tetragonal CaYAl6 in P4/mmm
functional: linear response in r2SCAN
electron-phonon mass enhancement parameter λ at the r2SCAN level: 0.35